Q: What does HSE give for a (110) slab of Fe2Al in I41/amd (7.6 Å film)?
A: The workfunction is 3.86 eV.

Q: What does GGA-PBEsol give for the (110) surface of HfTaMn2 in P4/mmm (8.7 Å film)?
A: The workfunction is 4.55 eV.

Task: estimate the rev-vdW-DF2 result for a thin film exposing the (10-10) face of Ca6AuSb2 (about 14 Å thick (on the ordered crystal's own axes)).
Answer: workfunction 2.94 eV

Q: What does HSE give for a (11-20) slab of CaCuZnAl in R3m (8.5 Å film)?
A: The workfunction is 3.97 eV.

Q: What does HISS give for a (100) slab of CaAu2In2 in I4/mmm (8.6 Å film)?
A: The workfunction is 3.96 eV.

Q: What does r²SCAN give for a (001) slab of Ti6CrGa5 in Immm (18.0 Å film)?
A: The workfunction is 4.33 eV.

Q: What does GGA-PBEsol give for a (001) slab of potassium trifluoroargentate(II) in Pnma (12.0 Å film) (remark: doubtful: the cells may differ in a second way, such as a distortion that only some of them made, so their differences needn't come from the stated change)?
A: The workfunction is 6.07 eV.

Q: What does r²SCAN give for a (100) slab of W3Mo in I4/mmm (8.9 Å film)?
A: The workfunction is 4.82 eV.

Task: estimate the TM result for a (0001) slab of NiSn3 in P63/m (7.9 Å film).
Answer: workfunction 4.10 eV

Task: estimate the DFT-LDA result for a (001) slab of Sn3AsTe2 in C2/m (13.1 Å film).
Answer: workfunction 4.69 eV

Task: estimate the HISS+SOC result for a (010) slab of WNiAl in Cmmm (14.7 Å film).
Answer: workfunction 4.45 eV

Q: What does r²SCAN give for a (100) slab of ScMn2Al5 in I4/mmm (7.8 Å film)?
A: The workfunction is 4.27 eV.

Q: What does HSE give for a (100) slab of NbFeNiGa in I-4m2 (5.8 Å film)?
A: The workfunction is 4.16 eV.

Task: estimate the r2SCAN+rVV10 result for a (001) slab of Zr2RhAu6 in C2/m (12.5 Å film).
Answer: workfunction 4.82 eV

Q: What does HSE give for a (110) slab of PdNi2Zn3 in P4/mmm (7.8 Å film) (remark: doubtful)?
A: The workfunction is 4.29 eV.

Q: What does r²SCAN give for a (110) slab of MgZrZn2 in Fm-3m (11.5 Å film)?
A: The workfunction is 4.37 eV.

Q: What does GGA-PBEsol give for a (110) slab of ytterbium hexaboride in Pm-3m (8.7 Å film)?
A: The workfunction is 5.22 eV.
As measured, YbB6 (Pm-3m) has a work function of 3.13 eV (thermionic emission).

Q: What does r²SCAN give for the (10-10) surface of YSc3Ni4 in R-3m (3.8 Å film)?
A: The workfunction is 2.65 eV.

Q: What does HISS give for a (100) slab of TiMo in Pmmn (4.4 Å film)?
A: The workfunction is 4.56 eV.

Task: estimate the optPBE-vdW result for a neutral zirconium vacancy (site 2 of 2) in a sheet of Zr3TaSe8 (36-atom cell).
Answer: workfunction 5.89 eV

Q: What does r2SCAN+rVV10 give for a (10-10) slab of TaNiGa in P-62m (10.9 Å film)?
A: The workfunction is 4.36 eV.

Task: estimate the r²SCAN result for the (010) surface of Y2PdAuAl4 in Amm2 (4.3 Å film).
Answer: workfunction 3.96 eV

Q: What does GGA-PBEsol give for a (100) slab of CaPd2SiP in I4mm (6.2 Å film)?
A: The workfunction is 4.09 eV.

Q: What does r2SCAN+SOC give for a (10-10) slab of Ca6Pd2Ge in P-62m (13.4 Å film)?
A: The workfunction is 2.79 eV.

Q: What does GGA-PBEsol give for a (010) slab of Sc3AsTe in P21/m (3.9 Å film)?
A: The workfunction is 3.43 eV.

Q: What does DFT-LDA give for a (110) film of Mg2Sc3Ni2 (about 11 Å thick (on the ordered crystal's own axes), with In for the outermost Mg)?
A: The workfunction is 4.11 eV.

Q: What does r²SCAN give for a thin film exposing the (110) face of Rh4Pt5 (about 12 Å thick ({100} on the underlying cubic axes), with Ir for the outermost Pt)?
A: The workfunction is 5.51 eV.

Q: What does r²SCAN give for a (110) slab of molybdenum diarsenide in C2/m (12.1 Å film)?
A: The workfunction is 4.79 eV.

Task: estimate the HISS result for a (110) slab of Pd4Te in P-421c (7.6 Å film).
Answer: workfunction 4.72 eV

Task: estimate the GGA-PBEsol result for a (100) slab of USbTe in P4/nmm (10.6 Å film).
Answer: workfunction 3.92 eV

Task: estimate the vdW-DF3-opt2 result for the (100) surface of CaRu2GeAs in I4mm (6.3 Å film).
Answer: workfunction 4.44 eV

Q: What does GGA-PBEsol give for the (100) surface of La2Ir2Pt2P3 in I-4m2 (4.1 Å film)?
A: The workfunction is 4.15 eV.